At the r2SCAN+SOC level, Ge2Mo5Ti in P-4m2, no. 115 shows a ΔEf of -0.30 eV per atom.

At the PBEsol level, CrO2V in R-3m, no. 166 (remark: not the ground state) shows a ΔEf of -1.57 eV per atom.